Calculated properties

| Compound | Symmetry | System | Functional | Remark | Result |
|---|---|---|---|---|---|
| amorphous Ga<sub>2</sub>O<sub>3</sub> (a-Ga<sub>2</sub>O<sub>3</sub>) | - | O atom (bonded to 3 Ga at 1.85 to 1.96 Å) (the higher in coupling of 2 such), defect-free, quenched sample 2 | LAK on r2SCAN geometries | such values missed their lab check; a learned potential made the glass | ¹⁷O quadrupole coupling C_Q (eQV_zz/h) 4.82 MHz |
| Hf<sub>0.5</sub>Zr<sub>0.5</sub>O<sub>2</sub> (polar orthorhombic Pca2₁) doped with Sr on 3.12% of the cation sublattice and charge-balanced by vacancies on 1.56% of O sites | - | (001) film at 0% biaxial strain, one quasi-random Zr16Hf15SrO63 cell, single domain, axis 1 the long one and 3 along the polarization as counted from fluorite | DFT (r2SCAN) | not checked against measurements | piezoelectric stress constant e33 -1.32 C m⁻²; piezoelectric stress constant e31 -1.70 C m⁻²; piezoelectric stress constant e32 -1.71 C m⁻²; piezoelectric stress constant e15 -0.30 C m⁻²; piezoelectric stress constant e24 0.60 C m⁻² |
| SiC | F-43m | P on Si's site at the intrinsic stacking fault on (111), charge +1 | PBEsol on rescaled r2SCAN geometries (VASP) | not checked against measurements; uncertain by about 0.01 eV from the potential step across the fault | dopant segregation energy at the site closest to the fault plane, taken from the side of the polar fault with the lower dopant energy, negative values meaning segregation is favored 0.161 eV; minimum segregation energy over sites near the planar fault, for the side of the polar fault on which the defect has the lower energy, negative if bound to the fault 0.024 eV |
| loss of one O atom from adsorbed CH<sub>3</sub>CO to the Al/Rh-terminated RhAl(110) surface, leaving CH<sub>3</sub>C* and O* | - | - | harmonic transition-state theory on r2SCAN+rVV10//rev-vdW-DF2 | the same calculation in rev-vdW-DF2 missed its lab check on barriers | base-10 logarithm of the forward reaction rate constant in s⁻¹ at 200 °C -0.2; base-10 logarithm of the forward reaction rate constant in s⁻¹ at 300 °C 2.0; base-10 logarithm of the forward reaction rate constant in s⁻¹ at 400 °C 3.5; 300 °C reverse rate constant per site at unit coverages, log10(k/s⁻¹) 1.5 |
| NH<sub>2</sub>-terminated α-cristobalite SiO<sub>2</sub>(101) (4.9 NH<sub>2</sub>/nm²) | - | band of the C-H stretch of CH3 bonded to N (mixed with the antisymmetric C-H stretch of CH3 bonded to C; the higher in wavenumber of 2 such; 2 modes per cell) at the reacting site after the step N-H* + Hf(NEtMe)4 → N-Hf(NEtMe)3* + HNEtMe, 1.6 nm² cell | DFT-PBEsol | such values missed their lab check in r2SCAN+rVV10; one of several forms of this termination; the product may have lower forms | intensity-weighted average harmonic wavenumber 3010 1/cm |
| additional nickel atom in the amorphous CaMgSi<sub>2</sub>O<sub>6</sub> matrix | - | charge -1, mean over cells' lowest sites | DFT (r2SCAN) | this method missed its lab check; a learned potential made the glass | shortest interatomic distance from Ni 1.85 angstrom |
| an isolated pair of neutral Ca and Hg atoms | - | lowest electronic state found, classical scattering by the repulsive part of the potential, by centre-of-mass energy | scalar-relativistic LDA | not checked against measurements | momentum-transfer cross section at 100 eV 4.60 Å²; momentum-transfer cross section at 300 eV 2.83 Å²; momentum-transfer cross section at 1000 eV 1.56 Å²; momentum-transfer cross section at 3000 eV 0.820 Å² |
| V_O in a TaN(001)/m-HfO<sub>2</sub>(001)/TaN(001) stack | - | 8.9 Å from the electrode's outer plane at interface 2, in the monoclinic HfO2, at a site bonded to 3 Hf, 7.5×10¹³ per cm² | LAK | one site in one model; not checked against measurements | formation energy with E<sub>F</sub> at the electrode Fermi level, relative to O<sub>2</sub> molecules 6.67 eV; E<sub>scav</sub>(O), this site → interstitial in the electrode interior (negative = exothermic) 4.53 eV; E<sub>scav</sub>(O), this site → pre-existing V_N in the electrode (negative = exothermic) 4.48 eV; energy change on moving this site's O atom to the closer interface (negative if energetically favorable) 0.85 eV |
| gaseous SiEt2Cl2 | - | name: dichlorodiethylsilane | PBE0-D3(BJ)//ωB97X-D3(BJ) | this method's mean absolute error is over its lab check's limit; the ion is at best metastable | adiabatic electron affinity (EA_a) -0.01 eV |
| N_O defect in amorphous InGaZnO<sub>4</sub> | - | at an O site originally bonded to Ga at 1.83 Å, Zn at 1.93 Å, Zn at 1.96 Å, Fermi level at the conduction band minimum, against ½N2 and ½O2 | DD-PBE0 | a learned potential made the glass; not checked against measurements, and a related check on crystals missed; a single hole may be bound too weakly; one site in one model | energy of formation for charge state 0 4.36 eV |
| sinoite (disilicon dinitride oxide) | - | O<sub>N</sub>, charge 0, spin 1/2, about C1 symmetry, nucleus: O with 2 Si at 1.62 Å, 3.48 Å from the atom with the most spin | hybrid DFT (HSE06) | this charge is never the stable one | site-projected net spin of p character (PAW sphere) 0.005 electrons |
| gas-phase ion-pair dissociation e⁻ + RuCl(CO)<sub>3</sub> → Ru(CO)<sub>3</sub>⁺ + Cl⁻ + e⁻ | - | - | r2SCAN-D4//ωB97X-D3(BJ) | not checked against measurements | thermochemical threshold at 0 K 7.61 eV |
| non-crystalline HfSiO<sub>4</sub> | - | reaction Si-O + H2O → Si-OH + H-O of one molecule with one Si-O bond, at one 1.68 Å bond picked for a low product, with the attacked Si bonded to 4 O, and the leaving O to 2 Si at an angle of 130° to the bond | rev-vdW-DF2 on r2SCAN+rVV10 geometries | barely checked against measurements; a learned potential made the glass; other bonds change too; probably about 0.2 eV too low, to judge by coupled cluster on molecules; the search is unsure in glasses with a metal; includes the molecule's move from another atom, where it may react more easily | barrier to reaction from the molecule's energetically most favourable state beside the bond 2.93 eV |
| process CrOCl<sub>4</sub>(g) + e⁻ → CrCl<sub>4</sub>(g) + O⁺(g) + 2e⁻ | - | - | PBE0-D3(BJ)//ωB97X-D3(BJ) | not checked against measurements | thermochemical threshold at 0 K 15.77 eV |
| substitutional zirconium on the nitrogen sublattice of an unsupported β-ZrNCl monolayer | - | - | r2SCAN+rVV10 | a shallow level, mostly set by the cell's size; depends on the cell's size; the same atoms are lower as another defect; such values missed their lab check | donor level (+1/0) above E<sub>v</sub> 1.88 eV; donor level (+1/0) below E<sub>c</sub> 0.31 eV; vacuum-aligned ε(+1/0) -5.07 eV |
| monoclinic hafnia | P2<sub>1</sub>/c, no. 14 | Pd<sub>Hf</sub>, net spin 1 μB at charge -3 and 0 μB at charge -4 | HISS | it has rearranged away from the named sites; a lower electronic state was found; the host also self-traps holes; such values missed their lab check | vertical emission energy for radiative hole capture at charge state -4 3.67 eV |
| reaction MoCp(CO)2(NO)(g) + 3 HCOOH(g) → Mo(s) + HCN(g) + 9 CO(g) + 5 H2(g) | - | - | ωB97M-V with measured sublimation enthalpies | this method missed its lab check | enthalpy of reaction at 298 K 4.69 eV |
| trisilylamine adsorbed on bare Ir(111) | - | coverage 0.98 per nm², reacted: split into Si3NH3 (on Ir) and 6 × H (on Ir), 6 Si-H bonds opened | vdW-DF2 | the same calculation in r2SCAN+rVV10 missed its lab check | reactive adsorption energy from the gas (negative if exothermic) -3.29 eV |
| *CH<sub>3</sub>C(CH<sub>2</sub>)CC(CH<sub>2</sub>)CH<sub>3</sub> + *O → *CH<sub>3</sub>C(CH)CC(CH<sub>2</sub>)CH<sub>3</sub> + *OH on Ru(10-11) | - | - | harmonic transition-state theory on RPBE//rev-vdW-DF2 | - | log10 of the forward rate coefficient in s⁻¹ per surface site at 200 °C, for unit coverages of the reactants 1.4; log10 of the forward rate coefficient in s⁻¹ per surface site at 300 °C, for unit coverages of the reactants 3.5; log10 of the forward rate coefficient in s⁻¹ per surface site at 400 °C, for unit coverages of the reactants 5.0; 300 °C reverse rate constant per site at unit coverages, log10(k/s⁻¹) 4.8 |
| gas-phase dissociative electron attachment e⁻ + B(OMe)3 → B(OMe)2 + OCH3⁻ | - | - | r2SCAN-D4//ωB97X-D3(BJ) | not checked against measurements | thermochemical threshold at 0 K 4.01 eV |
| the gas-phase dissociation RuF(OH) → RuF + OH | - | - | ωB97M-V//ωB97X-D3(BJ) | not checked against measurements | energy required to break the bond at T = 0 K 3.93 eV |
| shorted FeCAP made of (001)-oriented Pca21 Hf<sub>0.5</sub>Zr<sub>0.5</sub>O<sub>2</sub> and Mo(110) electrodes | - | 8 cation planes thick, ordered alloy, bcc Mo strained to fit the film, abrupt single-domain model, polarization counted from cubic fluorite, polarized from bottom to top, with one O vacancy between cation planes 1 and 2 from the bottom, on a site that is threefold in the bulk, one per 79 Å², neutral cell, planes counted from the interface that the polarization points away from | r2SCAN+rVV10 | not checked against measurements | local density of states at the Fermi energy in cation plane 7 0.0081 per eV per cation; local density of states at the Fermi energy in cation plane 8 0.15 per eV per cation |
| an O vacancy near the interface of GeO2 on Ge(001) | - | 2.5 Å into the amorphous GeO2 from interface 2, at a site bonded to 2 Ge | HISS | one site in one model; one charge is only metastable; the same calculation in HSE06 missed its lab check | (0/-1) charge transition level above the Ge VBM 1.44 eV |
| gas-phase dissociative ionization e⁻ + TaO(OMe) → TaO⁺ + OCH3 + 2 e⁻ | - | - | B2GP-PLYP-D3(BJ)//ωB97X-D3(BJ) | not checked against measurements | thermochemical threshold at 0 K 12.51 eV |